First-principles data

At the DFT-HSE06 level, a complex of Y incorporated on the Hf sublattice and a vacancy on the O sublattice in zircon-type hafnium silicate (charge 0, spin 1/2, about Cs symmetry, nucleus: O with 1 Si at 1.62 Å and 2 Hf at 2.22 to 2.24 Å, 1.62 Å from the atom with the most spin) (remark: this charge is never the stable one) shows a principal ¹⁷O hyperfine value (smallest in size) of -42.4 MHz, a principal ¹⁷O hyperfine value (middle in size) of -43.8 MHz, a principal ¹⁷O hyperfine value (largest in size) of -85.4 MHz and a core-polarization part of the isotropic ¹⁷O hyperfine coupling of 10.3 MHz. According to DFT-r2SCAN, a complex of Al incorporated on the Ga sublattice and an O self-interstitial in IGZO [P2/m] (Ga and Zn ordered in rows, charge -2, C1 symmetry, local vibrational mode: the 3rd highest of 3 found about its light atoms) (remark: the structure may be metastable in r2SCAN; may lie within the host's longitudinal optical band) has a share of the mode's kinetic energy (on an O 1.85 Å from the defect's Al) of 0.37, a share of the mode's kinetic energy (on an O 1.82 Å from the defect's Al) of 0.22, a share of the mode's kinetic energy (on the defect's Al) of 0.10 and a share of the mode's kinetic energy (on an O 1.80 Å from the defect's Al) of 0.07. According to r²SCAN+rVV10, the band of the rock of NH2 bonded to two Si (one mode per cell) at the reacting site after the step N-MoF5* + N2H4 → N-MoF4(NHNH2)* + HF (earlier: MoF6 binds at N-H and loses F as HF; one surface proton had also moved) on (0001) face of beta-Si3N4 carrying 6.0 NH2 sites and 6.0 NH sites per nm² (cell area 1.5 nm²) (remark: not checked against measurements; the product may have lower forms; less sure, as it couples to atoms that were held) has an infrared intensity (per cell, field normal to the surface) of 14 km/mol. At the r²SCAN+rVV10 level, monoclinic (P21/c) HfO2 with Sc on 9.38% of the cation sites and V on 9.38% of the cation sites (stress-free, one quasi-random Hf26Sc3V3O64 cell) shows a density of 9.107 g/cm³ and an effective polar phonon frequency of 317 cm-1. According to r²SCAN+rVV10, XeF2 adsorbed on GaN(0001), with NH2 on three in four of the top Ga atoms and NH3 on the rest (coverage 0.95 per nm², intact) (remark: the slab has an unscreened polarization field; at best metastable, as a reacted form is lower in r2SCAN+rVV10) has a net Bader charge on the adsorbate of -0.02 e and a vacuum level shift on adsorption of 0.03 eV. At the r²SCAN+rVV10 level, the etch step *Al + *NH2 + HCl(g) → *Al-Cl + NH3(g) (HCl turning NH2 into NH3; once the site has reacted with 2 HCl) on bare (10-10) surface of AlN (0.93 nm² surface cell) (remark: not checked against measurements) shows a reaction energy (from the separated reactants to the separated products) of 0.37 eV. At the optB88-vdW//rev-vdW-DF2 level, the reaction Ru(CH3C(CH)CHC(CH2)CH3)* → Ru* + CH3C(CH)CHC(CH2)CH3* on Ru(10-15) precovered with 13.3 O per nm² (surface cell area 1.35 nm²) (remark: the same calculation in rev-vdW-DF2 missed its lab check on clean surfaces' barriers; the layer rearranges into a higher form than its reference, and a lower one may exist; the search may have missed a lower arrangement of the layer) shows an activation barrier from the adsorbed reactant of 4.94 eV and a reverse activation barrier from the separately adsorbed products of 4.33 eV. At the rev-vdW-DF2 level, Zn(C2H5) adsorbed on Pt(111) (remark: this method missed its lab check) shows a formation energy (against Zn(s), CH4(g) and H2(g)) of 0.16 eV. According to DFT-r2SCAN, a V_N–2H complex near the Si3N4/Si(001) interface (2.1 Å from interface 1 on the amorphous Si3N4 side) (remark: one site in one model; not checked against measurements) has a binding energy (positive if bound) relative to 2 free H atoms (charge 0 before and after) of 5.70 eV. According to optB88-vdW//rev-vdW-DF2, the reaction SiCl2N(CH3)2* → SiClN(CH3)2* + Cl* on Ni/Si-terminated NiSi(010) (axes b < a < c) (remark: not checked against measurements) has a reaction energy (each species adsorbed separately) of -0.75 eV. At the rev-vdW-DF2//r²SCAN+rVV10 level, the reaction SiH2Cl2 → SiH2Cl* + Cl* (dissociative adsorption) on anatase TiO2(101) without adsorbates (1.16 nm² supercell) (remark: r2SCAN+rVV10 missed its lab check on barriers; other bonds change too) shows an activation barrier (from the adsorbed state) of 0.28 eV, a transition-state energy (relative to the separated reactants) of -0.35 eV, a reverse barrier (from an intermediate) of 0.95 eV and an overall barrier (largest rise from any state to a later one) of 0.28 eV. According to rev-vdW-DF2 with HSE06 band edges, interstitial Cl in ordered In0.5Al0.5P [P-4m2] (atoms exchanged with reservoirs of the pure elements) (remark: a lower state may be missing; not checked against measurements) has a formation energy with Fermi level in mid gap of 1.25 eV and a most stable charge with Fermi level in mid gap of 1 e. According to optB88-vdW//rev-vdW-DF2, the elementary step SiH4* → SiH3* + H* on the Si-terminated (210) surface of HfSi (cell with b < c < a) (remark: not checked against measurements) has a reaction energy (each species adsorbed separately) of 0.04 eV. According to LC-ωPBE-D3(BJ)/SMD//B3LYP-D4, H3PO4 attack on SiF3-CH2SiH3 (a cluster representing SiC or SiCO) in water leading to Si–C cleavage (plus 3 explicit H2O, etchant conc. 1 M, proceeding associatively) (remark: this method missed its lab check) has a Gibbs energy barrier at 25 °C (largest rise from the reactants or any minimum reached first) of 147.0 kJ/mol and a log10 of the Eyring rate per bond in s⁻¹ (25 °C, 1 mol/L of etchant) of -13.0. At the DFT-r2SCAN level, interstitial O in HfO2 [Pca21] (net spin 1 μB at charge +1 and 0 μB at charge 0) (remark: one charge is never the lowest (negative U); from an extrapolated curve; such values missed their lab check) shows a relaxation energy (charge +1, from the geometry of charge 0) of 0.76 eV and a Huang Rhys factor (charge +1, from the geometry of charge 0) of 23. According to r²SCAN molecular dynamics, one impact of a neutral 25 eV Ar atom on H-terminated Si(110) (one H per surface Si atom) (incident along the surface normal, on a trajectory passing 1.30 Å from the H atom 1.2 Å above the top and 1.31 Å from the Si atom at the top, substrate at 0 K, depth measured down from the topmost host atom, negative above it) (remark: one trajectory, not a mean) has a gain in potential energy (at 365.3 fs) of 12.13 eV and a gain in potential energy (at 406.2 fs) of 12.03 eV.